Formula; Space group; System; Method; Remark; Result
monoclinic HfO2; P21/c; Si on Hf's site next to W on Hf's site, net spin 1 μB at charge -1 and 2 μB at charge -2, in a metastable form at charge -1; HISS; "may be a broken-symmetry spin state; a lower electronic state was found; such barriers missed their lab check, and real ones can be far lower"; "classical barrier to electron trapping by the defect in charge state -1, from configuration-coordinate curves 0.03 eV; non-radiative electron-capture barrier by Marcus theory, starting from charge state -1 0.02 eV"
hexagonal La2O3; P-3m1; Sn on La's site, net spin 0 μB at charge +1 and 1 μB at charge 0, in a metastable form at charge 0; HISS; "one charge is never the lowest (negative U); such values missed their lab check"; E_opt (vertical), electron photoionization to the conduction band from charge 0 4.19 eV
bare Ta(110) surface; -; "surface Ta atom (bonded to 10 Ta, and to Si of the adsorbate; level with the adsorbate-free surface's top heavy atom) beside reacted SiF4 (split into F3Si (on Ta) and F (on Ta)), surface coverage 0.81 nm⁻²"; r2SCAN+rVV10; other products may be lower; "length of the shortest tantalum–tantalum bond 2.78 Å; largest bonded Ta–Ta distance 3.42 Å; Ta–Si bond length to the adsorbate 2.54 Å"
CTa; No. 225; randomly placed Cu atoms on Ta sites, defect-to-lattice-site ratio 2.9:100, corresponding to 6% of the tantalum positions; r2SCAN on PBEsol geometries; -; "approximate relative contribution of tantalum to the PDOS at E_F 78 %; approximate relative contribution of carbon to the PDOS at E_F 18 %; approximate relative contribution of copper to the PDOS at E_F 4 %"
bare Pt(111); -; "C atom (bonded to 3 H and C; C-C 1.51 Å) of intact adsorbed acetylacetone (enol), coverage 0.94 per nm²"; r2SCAN on r2SCAN+rVV10 geometries; -; "net Bader charge of the carbon atom in the ground state 0.02 e; Bader charge of C with the core hole (hole charge included) -1.10 e; core-hole-induced increase in the adsorbate's Bader electron count (overestimates CT) 0.59"
Cl atom transfer from adsorbed Al(CH3)2Cl2 to the Al-terminated Ni2Al3(10-11) surface, leaving Al(CH3)2Cl*; -; -; RPBE//rev-vdW-DF2; this method puts whole depositions too far uphill; surface reaction energy ΔE, each adsorbate in its own cell -0.25 eV
wurtzite GaN; P63mc; Ru on Ga's site, charge -1, spin 2, about Cs symmetry, nucleus: N with 3 Ga at 1.90 Å and 1 Ru at 2.15 Å, 2.15 Å from the atom with the most spin, mean of 2 alike; r2SCAN on HSE06 geometries; the ground state is unsure; "¹⁴N nuclear quadrupole coupling constant -0.90 MHz; Voronoi atomic spin population ρ 0.175 electrons"
aqueous-phase hydrolysis of the Hf-O linkage by H3O⁺ in the Hf(OH)3-OHf(OH)3 cluster representing HfO2; -; 2 extra explicit H2O, [etchant] = 1 M, hydrolysis pathway; ωB97M-V/SMD//B3LYP-D4; "this method missed its lab check; the metal has fewer neighbors than in many solids, so may react far more easily than its film; the metal may hold too few waters; ωB97M-V's barriers on metals are below measured ones; forms with a further bridge, which can be much lower, were left out"; "ΔE‡_elec(gas) contribution to ΔG‡ (25 °C) 63.5 kJ/mol; ΔΔG‡_solv (continuum model, 25 °C) -5.4 kJ/mol; ΔZPE term of the free-energy barrier ΔG‡ at 25 °C -3.0 kJ/mol; thermal enthalpy part of the Gibbs energy barrier at 25 °C -0.8 kJ/mol; entropic contribution (−TΔS‡) to the Gibbs free energy of activation at 25 °C 0.4 kJ/mol"
H atom transfer from adsorbed CH3CH(CH3)NCH2 to the Al-terminated NiAl(100) surface, leaving CH3CH(CH3)NCH*; -; -; optB88-vdW//rev-vdW-DF2; the same calculation in rev-vdW-DF2 missed its lab check; "E_a from the adsorbed reactant 0.66 eV; E_TS relative to the gas-phase reactant -2.19 eV"
B–N bond rupture of B(NH2)(OH)–NHB(NH2)2, a boron nitride cluster model, by water-solvated HF; -; 3 additional explicit water molecules, 1 M etchant, associative mechanism; B3LYP-D4/C-PCM; "this method missed its lab check; probably overstates the barrier, as another protonated group would leave first"; Gibbs free energy at 25 °C of the upper point relative to the lower point (points taken from the ωB97M-V barrier) 39.7 kJ/mol
SnF4(001); -; reaction Sn(dmae)2* + F* + Hdmae(g) → Sn(dmae)3* + HF(g) (dmae = 2-dimethylaminoethoxide) at a top Sn atom (originally bonded to 6 F), surface area of 1.65 nm² per cell; r2SCAN+rVV10; "not checked against measurements; a state may be metastable; crowded by its periodic images"; ligand uptake energy (negative = exothermic) -0.40 eV
near-interface hydrogen interstitial in SiO2/4H-SiC(11-20); -; in 4H-SiC at 1.5 Å from interface 1, charge-dependent bonding: 1 C + 1 Si (+1), 2 Si (-1); r²SCAN; "one site in one model; a metastable level in HSE06; the same calculation in HSE06 missed its lab check"; "+1/0 trap level above the valence band edge of 4H-SiC 1.67 eV; 0/-1 trap level above the valence band edge of 4H-SiC 1.50 eV"
substrate-free Hf0.5Zr0.5O2 film with a thickness of 8 cation layers, cut parallel to the (011) plane of the polar Pca21 crystal; -; [001] polar axis, Hf and Zr on alternating atomic planes, coverage per 37 Å² of 1 NH2⁻ (positive face) and 1 H⁺ (negative face); r2SCAN+rVV10; "not checked against measurements; the bare film is only metastable"; ΔE per surface charge pair added by NH3 uptake, vs. the bare slab (negative if favorable) -2.360 eV
isolated Cu adatom at the B-type step (triangular microfacet) on Pd(111); -; -; transition-state theory on RPBE with PBEsol's prefactor; "the same calculation in r2SCAN+rVV10 missed its lab check on barriers; the slab's magnetism may be an artefact"; "hopping rate per path along the step edge, at its foot, at 25 °C 1.8e+07 s⁻¹; hopping rate per path along the step edge, at its foot, at 100 °C 1.9e+08 s⁻¹; hopping rate per path along the step edge, at its foot, at 250 °C 2.9e+09 s⁻¹; hopping rate per path along the step edge, at its foot, at 400 °C 1.3e+10 s⁻¹"
polar o-Hf0.75Zr0.25O2 with 6.25% of the cations replaced by Ge; -; zero pressure, one Hf23Zr7Ge2O64 SQS; r2SCAN+rVV10; -; "effective coordination of O atoms 3.2; mean bond distance of O to its bonded neighbours 2.107 Å"
non-crystalline HfAl2O5; -; reaction Hf-O + NH3 → Hf-NH2 + H-O of one molecule with one Hf-O bond, at a single Hf–O bond (length 1.96 Å) picked for a low-lying product, the Hf attacked having 6 O bonded and the O leaving having 2 Hf, angled 139° to the bond, product structure; r2SCAN+rVV10; "a learned potential made the glass; other bonds change too"; "interatomic distance from the attacked Hf center to the leaving-group O 3.94 Å; Hf···N separation of the attacked centre and the guest molecule's N 2.18 Å; distance of the transferred hydrogen atom from the molecule's nitrogen atom 3.73 Å; r(leaving O···transferred H) 0.98 Å"
SiCl3–Cl bond-breaking step SiCl4* → SiCl3* + Cl* on Si-terminated t-MoSi2(112) with 2.4 (CH3)3CN nm⁻² preadsorbed; -; in-plane cell area 1.65 nm²; r2SCAN+rVV10//rev-vdW-DF2; "the same calculation in rev-vdW-DF2 missed its lab check on clean surfaces' barriers; the barrier may be too high, as the path starts above the reactants' lowest state; the surface itself rearranges; the layer rearranges into a higher form than its reference, and a lower one may exist; the barrier may be too low, as DFT didn't follow the whole path"; "E_a from the adsorbed reactant 1.88 eV; E_TS relative to the gas-phase reactant 1.46 eV"
β-Ga2O3; No. 12; substitutional Rh impurity at the Ga site (RhGa), charge +2, spin 1, on the Ga site with 6 O at a mean 2.00 Å, about Cs symmetry, nucleus: Ga with 6 O at 1.91 to 2.10 Å, 3.12 Å from the atom with the most spin, mean of 2 alike; r2SCAN on HSE06 geometries; -; "⁶⁹Ga quadrupole coupling constant 15.3 MHz; Voronoi atomic spin population ρ -0.003 electrons"
step H2* + F* → HF* + H* on Ir(211) with a preadsorbed F coverage of 14.6 nm⁻²; -; in-plane cell area 1.09 nm²; RPBE//rev-vdW-DF2; "the layer rearranges into a higher form than its reference, and a lower one may exist; the layer has a lower arrangement that the search missed; a lower minimum lies just before the saddle"; transition-state energy relative to the separately adsorbed reactants 0.38 eV
hydroxylated α-Al2O3(0001), with 15.3 bridging OH per nm²; -; "reaction O-H* + (O)2HfCl2* → (O)3HfCl* + HCl (later ligand exchange; following O-H* + HfCl4 → O-HfCl3* + HCl and then O-H* + O-HfCl3* → (O)2HfCl2* + HCl; the grafted Hf is bonded to two O and one OH of the surface), 1.37 nm² cell"; RPBE//r2SCAN+rVV10; "r2SCAN+rVV10 missed its lab check on barriers; a lower path may exist; may be largely strain; the path ends above the lowest product, and the step's own rise may be far lower; the saddle may be that of another motion"; maximum uphill energy along the full pathway through desorption, from any state to any later one 1.66 eV
rutile GeO2; P42/mnm; Co on Ge's site, net spin 1 μB at charge 0 and 0 μB at charge -1; HISS; such values missed their lab check; "energy released on relaxing charge state 0 from the equilibrium geometry of charge state -1 to its own 0.76 eV; S_HR in charge state 0, from the geometry of charge state -1 10; effective phonon frequency ħΩ for charge state 0 in the 0/-1 configuration coordinate diagram 67 meV; energy released on relaxing charge state -1 from the equilibrium geometry of charge state 0 to its own 0.79 eV; S_HR in charge state -1, from the geometry of charge state 0 10; effective phonon frequency ħΩ for charge state -1 in the 0/-1 configuration coordinate diagram 70 meV"
interstitial C near the interface of Al2O3 on 4H-SiC(0001); -; 1.7 Å into the amorphous Al2O3 from interface 2, the C face, (000-1), of 4H-SiC against Al2O3, bonded to 1 Al + 2 O at charge 0, bonded to 2 Al + 1 O at charge -4, Fermi level at the VBM of 4H-SiC, against graphite; r²SCAN; "one site in one model; includes a wider rearrangement of the stack; its rebonding leaves an atom further out short of a bond; involves a charge that breaks a bond of the interface's own; the defect moves or rebonds away from this site; not converged with the cell's size; not checked against measurements"; E_f (q = -1) 2.88 eV
amorphous In-Ga oxide (In:Ga = 1:2); -; "O atom (of a hydroxyl; neighbours Ga at 1.87 Å (which has 4 O), Ga at 1.96 Å (6 O); H at 0.976 Å; 0.98 Å from the defect) at interstitial H (charge +1; as a hydroxyl; nearest metals Ga at 2.4 Å, Ga at 2.5 Å, In at 3.0 Å, Ga at 3.2 Å and Ga at 3.3 Å), 1 eV broadening, energy scale calibrated to ZnO's measured peak"; r2SCAN with half a core hole; "such values missed their lab check; a learned potential made the glass; includes a lasting rearrangement of the glass"; "O K-edge XANES onset energy at σ = 0.25 Mb 534.88 eV; O K-edge XAS centroid (528–548 eV) 540.51 eV; O K-edge XAS peak position (1st of 2 peaks) 536.5 eV; energy of the 2nd of 2 peaks in the O K-edge XANES 539.3 eV"
an O vacancy in amorphous In-Ga-Zn oxide (In:Ga:Zn = 1:1:2); -; mean over sites; HSE06 + transition-state theory with r2SCAN prefactors; "a learned potential made the glass; not checked against measurements"; log10(k/s⁻¹) for the lowest-barrier vacancy jump at 100 °C, q = +2 4.2